Computed values

- Y2CoNiB2N2 [P-4m2], neutral Y vacancy, 32-atom cell: DFT (PBEsol) density of states within about 0.4 eV of the Fermi level 0.234 states/eV per atom
- TiMo3S5Se3 [Cm]: vdW-DF3-opt1 density of states within about 0.4 eV of the Fermi level 0.332 states/eV per atom
- VWN2 [#156], Mn substituting for vanadium (Mn_V) (site 3 of 3), substitution level 1/12: DFT (PBEsol) substitution energy 2.1 eV
- BaMgAg [#62], Pb substituting for Mg (PbMg), substitution level 1/8: MS0 (remark: doubtful: it includes the strain energy of another functional's geometry) substitution energy -0.8 eV